Calculated properties

| Compound | Symmetry | Case | Functional | Remark | Result |
|---|---|---|---|---|---|
| aqueous acid attack by H₃O⁺ on cluster-modeled SiO₂ (Si(OH)₂F-OSiH₃) with hydrolytic Si-O bond rupture | - | no further explicit waters, etchant at 1 mol/L, associative path | PBE0-D3(BJ)/SMD//B3LYP-D4 | this method missed its lab check; the change with temperature is unreliable; with so few waters the separated reactants lie too high, so the etchant seems too reactive | log10 of the pseudo-first-order Eyring rate constant per bond in s⁻¹ at 80 °C and 1 mol/L etchant -0.7; log10 of the pseudo-first-order Eyring rate constant per bond in s⁻¹ at 160 °C and 1 mol/L etchant 0.6 |
| gas-phase dissociative ionization e⁻ + AuMe(NH3) → Au(NH3)⁺ + CH3 + 2 e⁻ | - | - | CCSD(T)//ωB97X-D3(BJ) | not checked against measurements | thermodynamic threshold energy at 0 K 10.18 eV |
| WOF₄* + Si* → WOF₃* + SiF* on Si-terminated tetragonal WSi₂(112) | - | - | harmonic transition-state theory on optB88-vdW//rev-vdW-DF2 | the same calculation in rev-vdW-DF2 missed its lab check on barriers | common logarithm of the rate constant of the forward reaction in s⁻¹ per site, at 200 °C and unit coverages 8.8; common logarithm of the rate constant of the forward reaction in s⁻¹ per site, at 300 °C and unit coverages 9.5; common logarithm of the rate constant of the forward reaction in s⁻¹ per site, at 400 °C and unit coverages 9.9 |
| HfSiO₄ glass | - | reaction Hf-O + NH3 → Hf-NH2 + H-O of one molecule with one Hf-O bond, at one 1.97 Å bond picked for a low transition state and for a low product, with the attacked Hf bonded to 6 O, and the leaving O to 2 Hf at an angle of 107° to the bond, with the molecule beside it, before it reacts | r2SCAN+rVV10 | a learned potential made the glass; other bonds change too | interatomic distance from the attacked Hf center to the leaving-group O 1.96 Å; d(Hf–N) between the attacked atom and the N from the molecule 3.59 Å; distance between the N of the molecule and the transferred H 1.02 Å; distance between the leaving-group oxygen and the transferring hydrogen 2.80 Å |
| Ti on W's site in free-standing monolayer 2H-WSe2 | - | - | r2SCAN+rVV10 | a lower bound, as the guest's own compounds aren't counted; not checked against measurements | formation energy E_f of the neutral defect in the W-rich limit, relative to hcp Ti -0.89 eV; formation energy E_f of the neutral defect in the Se-rich limit, relative to hcp Ti -2.51 eV |
| amorphous In-Ga-Zn-O (In:Ga:Zn = 1:1:4) | - | O atom (of a hydroxyl; neighbours Zn at 2.02 Å (which has 4 O), Zn at 2.14 Å (3 O), In at 2.16 Å (5 O); H at 0.984 Å; 0.98 Å from the defect) at interstitial H (charge -1; as a hydroxyl; nearest metals Ga at 2.5 Å, Zn at 2.6 Å, Zn at 2.6 Å, In at 2.6 Å and Zn at 2.7 Å) | LAK ΔSCF on r2SCAN geometries | a learned potential made the glass; it may ionize in a larger cell; metals trap two of the electrons, and in HSE06 such forms are almost never as stable as charge +1; without the cell's charged background, about 0.2 eV higher per unit of positive charge | E_B(O 1s) − ⟨E_B(O 1s, defect-free film)⟩ 1.28 eV |
| elementary step SiF₂CH₃* + * → CH₃* + SiF₂* on Si-terminated TaSi₂(10-12) | - | - | RPBE//rev-vdW-DF2 | not checked against measurements | ΔE_rxn (species adsorbed separately) 0.32 eV |
| clean AlN(10-10) surface | - | neutral Zn atom on Al's site, 1.23 nm² cell | rev-vdW-DF2//r2SCAN+rVV10 | r2SCAN+rVV10 missed its lab check; a carrier lies partly on the slab's underside | ΔE_seg from layer 6 to the surface layer, negative when the atom prefers the surface layer -1.34 eV; segregation energy from the sixth atomic layer to the second atomic layer, negative if favourable -0.01 eV; ΔE_seg from layer 6 to layer 3, negative when the atom prefers layer 3 -0.39 eV; E(layer 4) − E(layer 6) -0.11 eV |
| beta-Ga₂O₃ | #12 | interstitial sodium diffusion, path: the lowest for long-range travel along one line, charge +1 | DFT (PBEsol) | not checked against measurements | lowest principal value of the migration dipole tensor, P_saddle − ⟨P_ground⟩ with the ground state averaged over its orientations (positive when it dilates the lattice) -4.8 eV; middle principal value of the elastic dipole difference between the transition state and the orientational average of the ground state, positive for expansion 1.1 eV; highest principal value of the activation elastic dipole tensor (saddle point minus orientation-averaged ground state, positive for expansion) 6.2 eV |
| ZrNi2Al5 | I4/mmm | r2SCAN structure | r2SCAN + Boltzmann transport with a constant mean free path | this method missed its lab check; so anisotropic that a polycrystal's value can lie far from the mean | low-field Hall coefficient R_0 for H ∥ a at T = 295 K 3.35 ×10⁻¹⁰ m³/C; weak-field ordinary Hall constant at 295 K for a c-axis field (positive if hole-like) 1.06 ×10⁻¹⁰ m³/C; direction-averaged initial slope dρ_H/dB of the ordinary Hall resistivity at 295 K (negative if electron-like) 2.58 ×10⁻¹⁰ m³/C |
| amorphous In-Ga-Zn-O (In:Ga:Zn = 1:3:6) | - | metal with a share of the trapped electrons at an O vacancy holding one H (charge -1; with two electrons trapped on metals) | LAK ΔSCF on r2SCAN geometries | not checked against measurements; a learned potential made the glass; some sites may ionize in a larger cell; some sites aren't minima in HSE06; some sites include a lasting rearrangement of the glass; most sites are probably less stable than at charge +1 | site-to-site variation (1σ) in the Ga 2p core-level shift across the 7 sites where the atom in question is Ga 0.20 eV |
| grain boundary diffusion of Ni along the Σ5 (310)[001] symmetric tilt grain boundary in fcc Ag | - | - | RPBE | the same calculation in r2SCAN missed its lab check | Arrhenius activation energy for diffusion along [001], including any point-defect formation term 0.60 eV; Arrhenius activation energy for diffusion along [1-30], including any point-defect formation term 0.90 eV; activation energy in the easiest direction minus the bulk value -0.86 eV; difference between grain-boundary and bulk activation energies plus segregation energy (lowest-barrier direction) -1.11 eV |
| NH₂NH adsorbed on Rh(111) already carrying 9.9 F adatoms per square nanometre | - | 1.01 nm² cell | optB88-vdW//rev-vdW-DF2 | the same calculation in rev-vdW-DF2 missed its lab check on clean surfaces | reaction energy of formation from gaseous NH₃ and gaseous H₂ -0.34 eV; ΔΔE_ads vs. clean surface (positive = weaker binding) -0.81 eV |
| reaction AlH2(acac)* → AlH(acac)* + H* on Ru(0001) | - | acac: acetylacetonate | harmonic transition-state theory on rev-vdW-DF2 | this method missed its lab check on barriers | log10(k_f/s⁻¹) at 200 °C 13.0; log10(k_f/s⁻¹) at 300 °C 13.1; log10(k_f/s⁻¹) at 400 °C 13.1; log10 of the reverse rate coefficient in s⁻¹ per surface site at 300 °C, for unit coverages of the reacting species 12.9; log10 of the fraction of gas-phase collisions with the surface that lead to reaction at 300 °C 0.0 |
| MoSi2 | I4/mmm | Zn migration by the interstitial mechanism | optB86b-vdW on r2SCAN geometries | not checked against measurements | in-plane migration barrier, (001) plane 2.31 eV; activation energy for migration in three dimensions 3.09 eV |
| amorphous Al₂O₃ with 7.2 OH per 100 Å² of surface | - | reaction O-H* + MoCl5 → O-MoCl4* + HCl at a full inhibitor layer of dichlorodimethylsilane (bound by SiMe2Cl2 + H* → SiC2H6Cl* + HCl; 3.6 per nm²), 1.11 nm² cell, gas at 10 Pa | transition-state theory on HSE06-D3(BJ)//r2SCAN+rVV10 | not checked against measurements; from a constrained structure, not a true saddle; one patch of a glass that a learned potential made; the final products' energy is unknown; the slab has a lower form; with estimated vibrations | log10 of the site-normalised net rate (s⁻¹) at 250 °C, parallel reactions not considered -42.6; log10 of the site-normalised net rate (s⁻¹) at 400 °C, parallel reactions not considered -33.6; log10 of the site-normalised net rate (s⁻¹) at 550 °C, parallel reactions not considered -27.9 |
| Cl-covered Si(110) | - | reaction GeH4(g) + Cl* → GeH3* + HCl(g) (exchange with a surface group; the two bonds swap partners) at a surface Si atom, 1.25 nm² cell | HSE06-D3(BJ)//r2SCAN+rVV10 | not checked against measurements; includes the strain of a crowded layer | E_a from the adsorbed state 3.46 eV; ΔE‡ measured from the infinitely separated reactants 3.25 eV; reverse activation energy from the adsorbed products 0.54 eV |
| gas-phase reaction WMe6 + NH3 → WMe5(NH2) + CH4 | - | - | PBE0-D3(BJ) | not checked against measurements | ΔrH(298 K) -87.6 kJ/mol; entropy change of the reaction at 298 K and 1 bar 3 J/(mol K) |
| reaction AlH(N(CH3)2)* → Al(N(CH3)2)* + H* on Al-terminated RuAl(100) | - | - | optB88-vdW//rev-vdW-DF2 | this method puts whole depositions too far uphill | ΔE_rxn (species adsorbed separately) 0.59 eV |
| NaAu2 | Fd-3m | r2SCAN structure | PBEsol + Boltzmann transport with a constant mean free path | not checked against measurements | transverse ordinary magnetoresistance Δρ/ρ_0 (three-axis mean, B × mean free path = 100 T·nm) 1.2 %; transverse ordinary magnetoresistance Δρ/ρ_0 (three-axis mean, B × mean free path = 1000 T·nm) 43 %; orbital LMR at B × MFP = 100 T nm (mean of three axes) 0.52 %; orbital LMR at B × MFP = 1000 T nm (mean of three axes) 26 % |
| alpha-quartz SiO2 | P3221 | Cr on Si's site, charge +1, spin 1/2, about C2 symmetry, nucleus: Cr with 4 O at 1.67 to 1.68 Å, part of the defect and with the most spin | DD-PBE0 on HSE06 geometries | not checked against measurements | ⁵³Cr quadrupolar coupling constant C_Q 31.4 MHz |
| amorphous indium-zinc oxide (1:1 In:Zn) | - | In atom (bonded to 6 O; 3.90 Å from the defect) at interstitial H (charge -1; as H on metal; nearest metals In at 1.8 Å, Zn at 2.3 Å, Zn at 2.7 Å, Zn at 2.9 Å and Zn at 3.0 Å) | DFT (r2SCAN) | not checked against measurements; a learned potential made the glass; usually not the lowest form at this charge; includes a lasting rearrangement of the glass; without the cell's charged background, about 0.2 eV higher per unit of positive charge; with the core hole its sign may differ | In 1s BE shift (initial state only) vs. mean In BE of the defect-free film 0.17 eV; initial-state In 1s core-level binding energy shift relative to the same atom in the defect-free structure 0.10 eV |
| β-Ga2O3 (C2/m) with Ce on 4.17% of the Ga sites (1.6×10²¹ cm⁻³) | - | periodic array of neutral dopants, site beside 6 O, at the undoped r2SCAN lattice, site symmetry m, no spin-orbit coupling | DFT (r2SCAN) | not checked against measurements; dopant states pin the Fermi level, so the carrier count is an estimate | magnetic moment per dopant atom 0.81 μ_B; magnetic moment of the cerium atom 0.74 μ_B; magnetization on the sites adjacent to Ce -0.04 μ_B |
| vacuum-separated Hf₀.₅Zr₀.₅O₂ (100) slab containing 6 cation layers and constructed from the monoclinic structure (space group P21/c) | - | Hf and Zr in alternate planes, with 1 NH3 taken up on each face per 27 Å² cell | LDA on r2SCAN+rVV10 geometries | not checked against measurements | surface formation energy (mean of both faces, relative to the crystal and free NH3 at 0 K) 0.81 J m-2; total energy referenced to the bulk monoclinic (P21/c) crystal and isolated NH₃ molecules at T = 0 K 232.6 meV per cation; integral adsorption energy per NH₃, starting from the uncovered film (negative for exothermic uptake) -1.888 eV |